Calculated properties

Within DFT-HSE06, K2PdS2 (Cmc21) is found to have an electron effective mass of 0.73 m_e.